Q: What does r2SCAN with half a core hole give for a hydroxyl's O at interstitial H (charge +1) in a-InGaO (In:Ga = 1:5) (remark: such values missed their lab check; a learned potential made the glass; some sites include a lasting rearrangement of the glass)?
A: The shift of the centroid of the O K-edge absorption (relative to the same atom without the defect, mean over the 9 sites where it's bonded to 1 In and 1 Ga) is 1.30 eV and the shift of the centroid of the O K-edge absorption (relative to the same atom without the defect, mean over the 4 sites where it's bonded to 1 In and 2 Ga) is 1.18 eV.

Task: estimate the LAK with a full core hole on r2SCAN geometries result for the O atom (of those within 4 Å) whose 1s level changes most at an O vacancy (charge 0) in a-In2O3 (remark: such values missed their lab check; a learned potential made the glass; most sites may ionize in a larger cell; some sites aren't minima in HSE06; some sites include a lasting rearrangement of the glass).
Answer: shift of the centroid of the O K-edge absorption (relative to the same atom without the defect, mean over 21 sites) -0.04 eV, shift of the centroid of the O K-edge absorption (relative to the same atom without the defect, lowest of 21 sites) -0.41 eV, shift of the centroid of the O K-edge absorption (relative to the same atom without the defect, highest of 21 sites) 0.48 eV, scatter (1σ) of the shift of the centroid of the O K-edge absorption (over 21 sites) 0.21 eV, shift of the centroid of the O K-edge absorption (relative to the same atom without the defect, mean over the 8 sites where it's bonded to 3 In) -0.03 eV and shift of the centroid of the O K-edge absorption (relative to the same atom without the defect, mean over the 13 sites where it's bonded to 4 In) -0.04 eV

Task: estimate the LAK with a full core hole on r2SCAN geometries result for the O atom (of those within 4 Å) whose 1s level changes most at an O vacancy (charge 0) in low-density a-InGaZnO4 (ρ = 5.53 g/cm³) (remark: such values missed their lab check; a learned potential made the glass; some sites may ionize in a larger cell; some sites include a lasting rearrangement of the glass).
Answer: shift of the centroid of the O K-edge absorption (relative to the same atom without the defect, mean over the 4 sites where it's bonded to 1 In and 2 Ga) 0.04 eV and shift of the centroid of the O K-edge absorption (relative to the same atom without the defect, mean over the 7 sites where it's bonded to 1 In, 1 Ga and 1 Zn) 0.00 eV

Task: estimate the r2SCAN with half a core hole result for the O atom (of those within 4 Å) whose 1s level changes most at an O vacancy (charge +2) in amorphous InGaZnO_x (In/Ga/Zn molar ratio 2/3/1) (remark: such values missed their lab check; a learned potential made the glass; some sites include a lasting rearrangement of the glass).
Answer: shift of the centroid of the O K-edge absorption (relative to the same atom without the defect, mean over 36 sites) -0.19 eV, shift of the centroid of the O K-edge absorption (relative to the same atom without the defect, lowest of 36 sites) -1.17 eV, shift of the centroid of the O K-edge absorption (relative to the same atom without the defect, highest of 36 sites) 0.39 eV, scatter (1σ) of the shift of the centroid of the O K-edge absorption (over 36 sites) 0.32 eV, shift of the centroid of the O K-edge absorption (relative to the same atom without the defect, mean over the 8 sites where it's bonded to 2 In and 1 Ga) -0.08 eV and shift of the centroid of the O K-edge absorption (relative to the same atom without the defect, mean over the 5 sites where it's bonded to 2 In, 1 Ga and 1 Zn) -0.47 eV

Task: estimate the LAK with a full core hole on r2SCAN geometries result for a hydroxyl's O at interstitial H (charge +1) in a-InGaO (In:Ga = 1:2) (remark: such values missed their lab check; a learned potential made the glass; some sites aren't minima in HSE06; some sites include a lasting rearrangement of the glass).
Answer: shift of the centroid of the O K-edge absorption (relative to the same atom without the defect, mean over the 10 sites where it's bonded to 1 In and 1 Ga) 0.99 eV and shift of the centroid of the O K-edge absorption (relative to the same atom without the defect, mean over the 4 sites where it's bonded to 1 In and 2 Ga) 0.91 eV